Relaxed structures from a DFT study of BCl3 adsorbed on amorphous Ta2O5 with 4.7 OH per nm²

They can include metastable forms and reference structures, such as a clean host or a free molecule. Learned potentials proposed many of the starting structures, and made any amorphous part.

A slab (BCl3H12O66Ta24), relaxed in r2SCAN+rVV10 with the first 49 atoms held:
106
Lattice="11.1278 0 0 -0.443 11.4116 0 0 0 33" pbc="T T F"
H 3.724 9.519 5
H 2.882 7.387 5.176
O 2.842 9.295 5.318
O 2.924 6.495 5.567
H 0.595 9.244 5.573
H 1.855 0.684 6.546
O 0.745 9.534 6.479
H 6.773 5.905 6.679
O 9.882 7.999 6.74
O 7.698 6.181 6.752
O 4.599 10.291 6.785
O 2.536 0.328 7.125
O 4.84 5.154 7.054
Ta 2.679 9.712 7.248
Ta 3.183 6.081 7.387
O 7.596 0.341 7.471
O 9.711 10.951 7.577
H 5.228 4.593 7.747
O 1.61 5.16 7.701
O 10.525 2.332 7.774
O 10.202 5.142 7.752
Ta 9.133 6.652 7.841
O 3.209 7.957 7.753
Ta 5.841 0.005 8.033
O 1.934 2.64 7.963
Ta 10.502 9.309 8.037
O 4.866 1.625 8.154
Ta 9.224 1.087 8.33
Ta 0.371 3.85 8.551
O 7.918 2.576 8.663
O 1.227 9.525 8.707
Ta 3.028 1.444 8.814
O 8.508 8.423 8.819
O 3.427 10.754 8.916
O -0.254 7.551 9.128
O 3.652 5.793 9.381
O 8.093 5.995 9.474
O 5.946 4.169 9.618
O 5.814 10.594 9.649
Ta 7.89 4.029 9.814
O 9.86 3.814 9.904
O 9.649 0.663 10.041
O 5.704 8.032 9.97
O 10.435 9.963 10.014
O 1.763 1.004 10.234
O 3.557 2.826 10.165
O 1.224 3.877 10.188
Ta 7.494 7.897 10.373
O 2.809 8.551 10.393
Ta 4.323 4.607 10.551
Ta 0.793 8.425 10.559
Ta 4.362 9.533 10.555
Ta -0.226 11.407 11.232
O 1.248 6.768 11.437
O 7.709 9.389 11.48
O 3.762 11.163 11.516
O -0.042 2.036 11.56
O 8.003 3.516 11.59
Ta 1.952 2.713 11.718
O 10.223 8.077 11.728
O 0.99 9.987 11.718
O 5.387 5.483 11.875
Ta 10.026 3.585 11.996
O 2.924 4.588 11.964
O 9.98 5.419 11.989
O 7.71 6.804 11.986
O 4.885 9.013 12.314
O 3.577 2.249 12.648
O 9.67 11.11 12.688
O 1.609 0.869 12.78
O 0.801 3.917 12.862
Ta 1.724 5.817 13.035
Ta 3.456 0.351 13.087
Ta 9.639 7.001 13.099
Ta 8.171 10.147 13.194
Ta 6.515 5.903 13.312
O 3.057 7.16 13.255
O 6.653 11.238 13.26
O 9.396 3.151 13.764
O 0.14 6.624 13.928
O 2.887 9.994 13.942
Ta 4.09 8.546 13.983
O 8.659 8.468 13.968
O 8.345 5.649 14.143
O 5.669 7.207 14.197
O 6.297 4.256 14.285
O 4.783 0.744 14.461
Ta 8.012 3.728 14.907
O 2.392 5.366 14.855
Ta 6.485 0.291 15.116
O 5.386 9.637 15.118
O 7.341 1.983 15.228
O 7.967 10.726 15.201
H 1.928 4.814 15.492
H 3.077 6.721 15.605
O 3.471 7.627 15.801
H 5.757 9.1 15.857
H 8.302 10.219 15.946
O 8.611 4.171 16.615
O 6.223 0.079 16.964
B 3.82 7.803 17.217
H 8.308 4.737 17.33
Cl 5.728 7.681 17.409
H 5.232 10.861 17.459
Cl 3.32 9.511 17.752
Cl 3.021 6.492 18.202

A slab (BCl3H12O66Ta24), relaxed in r2SCAN+rVV10 with the first 49 atoms held:
106
Lattice="11.1278 0 0 -0.443 11.4116 0 0 0 33" pbc="T T F"
H 3.724 9.519 5
H 2.882 7.387 5.176
O 2.842 9.295 5.318
O 2.924 6.495 5.567
H 0.595 9.244 5.573
H 1.855 0.684 6.546
O 0.745 9.534 6.479
H 6.773 5.905 6.679
O 9.882 7.999 6.74
O 7.698 6.181 6.752
O 4.599 10.291 6.785
O 2.536 0.328 7.125
O 4.84 5.154 7.054
Ta 2.679 9.712 7.248
Ta 3.183 6.081 7.387
O 7.596 0.341 7.471
O 9.711 10.951 7.577
H 5.228 4.593 7.747
O 1.61 5.16 7.701
O 10.525 2.332 7.774
O 10.202 5.142 7.752
Ta 9.133 6.652 7.841
O 3.209 7.957 7.753
Ta 5.841 0.005 8.033
O 1.934 2.64 7.963
Ta 10.502 9.309 8.037
O 4.866 1.625 8.154
Ta 9.224 1.087 8.33
Ta 0.371 3.85 8.551
O 7.918 2.576 8.663
O 1.227 9.525 8.707
Ta 3.028 1.444 8.814
O 8.508 8.423 8.819
O 3.427 10.754 8.916
O -0.254 7.551 9.128
O 3.652 5.793 9.381
O 8.093 5.995 9.474
O 5.946 4.169 9.618
O 5.814 10.594 9.649
Ta 7.89 4.029 9.814
O 9.86 3.814 9.904
O 9.649 0.663 10.041
O 5.704 8.032 9.97
O 10.435 9.963 10.014
O 1.763 1.004 10.234
O 3.557 2.826 10.165
O 1.224 3.877 10.188
Ta 7.494 7.897 10.373
O 2.809 8.551 10.393
Ta 4.323 4.607 10.55
Ta 0.793 8.425 10.559
Ta 4.362 9.533 10.555
Ta -0.225 11.408 11.232
O 1.249 6.767 11.438
O 7.709 9.389 11.48
O 3.761 11.164 11.516
O -0.042 2.036 11.56
O 8.003 3.517 11.591
Ta 1.952 2.713 11.718
O 10.224 8.077 11.728
O 0.991 9.987 11.718
O 5.388 5.483 11.873
Ta 10.026 3.585 11.997
O 2.925 4.588 11.964
O 9.982 5.419 11.988
O 7.712 6.804 11.985
O 4.885 9.014 12.314
O 3.578 2.249 12.648
O 9.671 11.109 12.688
O 1.61 0.869 12.78
O 0.802 3.917 12.863
Ta 1.725 5.817 13.035
Ta 3.457 0.351 13.087
Ta 9.64 7.001 13.099
Ta 8.172 10.146 13.194
Ta 6.517 5.902 13.31
O 3.056 7.162 13.254
O 6.655 11.239 13.261
O 9.396 3.151 13.764
O 0.141 6.623 13.929
O 2.889 9.995 13.944
Ta 4.091 8.546 13.983
O 8.66 8.467 13.968
O 8.346 5.649 14.142
O 5.672 7.209 14.191
O 6.298 4.256 14.284
O 4.785 0.743 14.461
Ta 8.011 3.728 14.907
O 2.397 5.367 14.854
Ta 6.487 0.291 15.116
O 5.388 9.636 15.117
O 7.343 1.983 15.231
O 7.968 10.725 15.202
H 1.938 4.815 15.494
H 3.086 6.714 15.6
O 3.483 7.618 15.8
H 5.766 9.097 15.851
H 8.302 10.217 15.947
O 8.608 4.178 16.615
O 6.224 0.076 16.965
B 3.846 7.781 17.215
H 8.306 4.757 17.319
Cl 5.757 7.662 17.39
H 5.238 10.853 17.46
Cl 3.348 9.482 17.772
Cl 3.061 6.458 18.195

A slab (BCl3H12O66Ta24), relaxed in r2SCAN+rVV10 with the first 49 atoms held:
106
Lattice="11.1278 0 0 -0.443 11.4116 0 0 0 33" pbc="T T F"
H 3.724 9.519 5
H 2.882 7.387 5.176
O 2.842 9.295 5.318
O 2.924 6.495 5.567
H 0.595 9.244 5.573
H 1.855 0.684 6.546
O 0.745 9.534 6.479
H 6.773 5.905 6.679
O 9.882 7.999 6.74
O 7.698 6.181 6.752
O 4.599 10.291 6.785
O 2.536 0.328 7.125
O 4.84 5.154 7.054
Ta 2.679 9.712 7.248
Ta 3.183 6.081 7.387
O 7.596 0.341 7.471
O 9.711 10.951 7.577
H 5.228 4.593 7.747
O 1.61 5.16 7.701
O 10.525 2.332 7.774
O 10.202 5.142 7.752
Ta 9.133 6.652 7.841
O 3.209 7.957 7.753
Ta 5.841 0.005 8.033
O 1.934 2.64 7.963
Ta 10.502 9.309 8.037
O 4.866 1.625 8.154
Ta 9.224 1.087 8.33
Ta 0.371 3.85 8.551
O 7.918 2.576 8.663
O 1.227 9.525 8.707
Ta 3.028 1.444 8.814
O 8.508 8.423 8.819
O 3.427 10.754 8.916
O -0.254 7.551 9.128
O 3.652 5.793 9.381
O 8.093 5.995 9.474
O 5.946 4.169 9.618
O 5.814 10.594 9.649
Ta 7.89 4.029 9.814
O 9.86 3.814 9.904
O 9.649 0.663 10.041
O 5.704 8.032 9.97
O 10.435 9.963 10.014
O 1.763 1.004 10.234
O 3.557 2.826 10.165
O 1.224 3.877 10.188
Ta 7.494 7.897 10.373
O 2.809 8.551 10.393
Ta 4.323 4.607 10.55
Ta 0.793 8.425 10.559
Ta 4.362 9.533 10.555
Ta -0.226 11.407 11.233
O 1.249 6.768 11.438
O 7.709 9.388 11.481
O 3.761 11.163 11.517
O -0.042 2.036 11.559
O 8.003 3.517 11.591
Ta 1.952 2.712 11.718
O 10.224 8.077 11.728
O 0.991 9.988 11.718
O 5.388 5.484 11.874
Ta 10.026 3.585 11.996
O 2.924 4.588 11.964
O 9.983 5.419 11.989
O 7.713 6.804 11.985
O 4.885 9.013 12.315
O 3.578 2.248 12.648
O 9.67 11.109 12.688
O 1.609 0.869 12.78
O 0.802 3.916 12.862
Ta 1.724 5.816 13.035
Ta 3.456 0.35 13.088
Ta 9.64 7.001 13.099
Ta 8.172 10.146 13.195
Ta 6.517 5.902 13.31
O 3.056 7.16 13.256
O 6.655 11.239 13.261
O 9.396 3.149 13.763
O 0.141 6.624 13.929
O 2.889 9.993 13.943
Ta 4.091 8.544 13.983
O 8.659 8.466 13.968
O 8.346 5.649 14.142
O 5.673 7.208 14.192
O 6.298 4.254 14.283
O 4.784 0.743 14.461
Ta 8.012 3.727 14.905
O 2.395 5.364 14.854
Ta 6.486 0.291 15.117
O 5.387 9.636 15.118
O 7.343 1.982 15.232
O 7.967 10.724 15.202
H 1.937 4.81 15.492
H 3.087 6.713 15.602
O 3.484 7.617 15.801
H 5.763 9.098 15.853
H 8.301 10.215 15.947
O 8.613 4.177 16.612
O 6.223 0.075 16.965
B 3.842 7.787 17.216
H 8.328 4.773 17.309
Cl 5.752 7.675 17.398
H 5.236 10.854 17.46
Cl 3.336 9.489 17.764
Cl 3.056 6.466 18.198

A slab (BCl3H12O66Ta24), relaxed in r2SCAN+rVV10 with the first 49 atoms held:
106
Lattice="11.1278 0 0 -0.443 11.4116 0 0 0 33" pbc="T T F"
H 3.724 9.519 5
H 2.882 7.387 5.176
O 2.842 9.295 5.318
O 2.924 6.495 5.567
H 0.595 9.244 5.573
H 1.855 0.684 6.546
O 0.745 9.534 6.479
H 6.773 5.905 6.679
O 9.882 7.999 6.74
O 7.698 6.181 6.752
O 4.599 10.291 6.785
O 2.536 0.328 7.125
O 4.84 5.154 7.054
Ta 2.679 9.712 7.248
Ta 3.183 6.081 7.387
O 7.596 0.341 7.471
O 9.711 10.951 7.577
H 5.228 4.593 7.747
O 1.61 5.16 7.701
O 10.525 2.332 7.774
O 10.202 5.142 7.752
Ta 9.133 6.652 7.841
O 3.209 7.957 7.753
Ta 5.841 0.005 8.033
O 1.934 2.64 7.963
Ta 10.502 9.309 8.037
O 4.866 1.625 8.154
Ta 9.224 1.087 8.33
Ta 0.371 3.85 8.551
O 7.918 2.576 8.663
O 1.227 9.525 8.707
Ta 3.028 1.444 8.814
O 8.508 8.423 8.819
O 3.427 10.754 8.916
O -0.254 7.551 9.128
O 3.652 5.793 9.381
O 8.093 5.995 9.474
O 5.946 4.169 9.618
O 5.814 10.594 9.649
Ta 7.89 4.029 9.814
O 9.86 3.814 9.904
O 9.649 0.663 10.041
O 5.704 8.032 9.97
O 10.435 9.963 10.014
O 1.763 1.004 10.234
O 3.557 2.826 10.165
O 1.224 3.877 10.188
Ta 7.494 7.897 10.373
O 2.809 8.551 10.393
Ta 4.323 4.607 10.551
Ta 0.793 8.425 10.559
Ta 4.362 9.533 10.555
Ta -0.226 11.408 11.232
O 1.249 6.768 11.438
O 7.709 9.389 11.48
O 3.761 11.163 11.517
O -0.042 2.036 11.559
O 8.003 3.517 11.591
Ta 1.952 2.713 11.718
O 10.224 8.077 11.728
O 0.99 9.987 11.718
O 5.388 5.482 11.875
Ta 10.026 3.585 11.996
O 2.924 4.588 11.964
O 9.982 5.419 11.989
O 7.711 6.804 11.985
O 4.885 9.013 12.315
O 3.577 2.249 12.648
O 9.67 11.109 12.688
O 1.609 0.869 12.78
O 0.801 3.917 12.862
Ta 1.724 5.817 13.035
Ta 3.456 0.35 13.087
Ta 9.64 7.001 13.099
Ta 8.171 10.146 13.195
Ta 6.516 5.902 13.311
O 3.057 7.161 13.255
O 6.653 11.237 13.26
O 9.396 3.15 13.763
O 0.141 6.624 13.928
O 2.888 9.994 13.943
Ta 4.091 8.545 13.984
O 8.659 8.467 13.968
O 8.346 5.649 14.143
O 5.671 7.208 14.194
O 6.298 4.256 14.286
O 4.784 0.744 14.461
Ta 8.013 3.728 14.907
O 2.394 5.367 14.855
Ta 6.485 0.291 15.116
O 5.387 9.636 15.118
O 7.341 1.983 15.229
O 7.967 10.727 15.201
H 1.933 4.816 15.494
H 3.082 6.715 15.601
O 3.479 7.62 15.8
H 5.761 9.098 15.855
H 8.304 10.221 15.947
O 8.615 4.171 16.614
O 6.225 0.078 16.964
B 3.835 7.789 17.216
H 8.316 4.74 17.328
Cl 5.744 7.67 17.399
H 5.237 10.857 17.46
Cl 3.335 9.493 17.762
Cl 3.043 6.472 18.199

A slab (BCl3H12O66Ta24), relaxed in r2SCAN+rVV10 with the first 49 atoms held:
106
Lattice="11.1278 0 0 -0.443 11.4116 0 0 0 33" pbc="T T F"
H 3.724 9.519 5
H 2.882 7.387 5.176
O 2.842 9.295 5.318
O 2.924 6.495 5.567
H 0.595 9.244 5.573
H 1.855 0.684 6.546
O 0.745 9.534 6.479
H 6.773 5.905 6.679
O 9.882 7.999 6.74
O 7.698 6.181 6.752
O 4.599 10.291 6.785
O 2.536 0.328 7.125
O 4.84 5.154 7.054
Ta 2.679 9.712 7.248
Ta 3.183 6.081 7.387
O 7.596 0.341 7.471
O 9.711 10.951 7.577
H 5.228 4.593 7.747
O 1.61 5.16 7.701
O 10.525 2.332 7.774
O 10.202 5.142 7.752
Ta 9.133 6.652 7.841
O 3.209 7.957 7.753
Ta 5.841 0.005 8.033
O 1.934 2.64 7.963
Ta 10.502 9.309 8.037
O 4.866 1.625 8.154
Ta 9.224 1.087 8.33
Ta 0.371 3.85 8.551
O 7.918 2.576 8.663
O 1.227 9.525 8.707
Ta 3.028 1.444 8.814
O 8.508 8.423 8.819
O 3.427 10.754 8.916
O -0.254 7.551 9.128
O 3.652 5.793 9.381
O 8.093 5.995 9.474
O 5.946 4.169 9.618
O 5.814 10.594 9.649
Ta 7.89 4.029 9.814
O 9.86 3.814 9.904
O 9.649 0.663 10.041
O 5.704 8.032 9.97
O 10.435 9.963 10.014
O 1.763 1.004 10.234
O 3.557 2.826 10.165
O 1.224 3.877 10.188
Ta 7.494 7.897 10.373
O 2.809 8.551 10.393
Ta 4.33 4.609 10.545
Ta 0.804 8.425 10.554
Ta 4.354 9.536 10.642
Ta -0.196 11.403 11.213
O 1.235 6.75 11.393
O -0.046 2.045 11.525
O 7.737 9.382 11.48
O 8.006 3.533 11.596
Ta 1.938 2.719 11.691
O 10.233 8.102 11.748
O 0.997 9.975 11.727
O 3.689 11.132 11.661
O 2.934 4.584 11.944
O 5.395 5.47 11.892
Ta 10.042 3.591 11.978
O 9.984 5.428 11.968
O 7.72 6.795 11.991
O 4.8 8.988 12.386
O 1.641 0.901 12.673
O 3.608 2.305 12.711
O 9.744 11.117 12.696
O 0.808 3.914 12.83
Ta 1.77 5.838 13.005
Ta 9.681 6.993 13.097
Ta 3.477 0.508 13.206
O 3.076 7.181 13.198
Ta 8.276 10.113 13.182
Ta 6.551 5.87 13.303
O 6.798 11.24 13.262
O 9.443 3.133 13.751
O 0.177 6.592 13.915
O 8.669 8.425 13.99
O 8.384 5.632 14.143
O 5.729 7.175 14.244
Ta 4.138 8.415 14.184
O 6.35 4.22 14.27
O 5.016 0.759 14.403
O 2.906 10.042 14.381
O 2.419 5.247 14.782
Ta 8.088 3.736 14.9
Ta 6.658 0.291 15.115
O 5.552 9.619 15.125
O 8.123 10.736 15.197
O 7.489 1.992 15.308
H 1.996 4.552 15.293
Cl 2.228 0.87 15.486
Cl 0.464 9.503 15.474
B 2.097 10.329 15.563
H 3.07 6.655 15.665
O 3.506 7.539 15.715
H 6.142 9.083 15.667
H 8.623 10.347 15.921
O 8.634 4.254 16.624
O 6.32 0.089 16.973
Cl 2.911 10.076 17.196
H 5.141 10.986 17.334
H 8.652 3.743 17.436
